hybrid DFT (HSE06) run on rhombohedral indium gallium zinc oxide (ZnInGaO₄) (R3m, no. 160), strontium substitutional on indium (remark: a lower state may be missing; a further charge may be stable; not checked against measurements) finished: maximum stable charge state, q_max = 0.00 e, lowest stable defect charge state = -1 e